Computed values

Task: estimate the DFT (r2SCAN) result for Pd2ScCa [P4/mmm].
Answer: energy of formation -0.8 eV/atom

Task: estimate the r2SCAN+rVV10 result for Rb3Pt4Tl4 [I-43m].
Answer: volume 27 Å³/atom

Q: What does a search for surface states (r2SCAN+rVV10) give for GeAs4Se8 [F-43m] (remark: may differ on a face or cut of like energy)?
A: The calculated semilocal surface band gap is 0.41 eV.

Task: estimate the DFT (r2SCAN) result for the (0 1 0) Cd3CaO4 surface [Cmmm].
Answer: surface energy 0.8 J/m2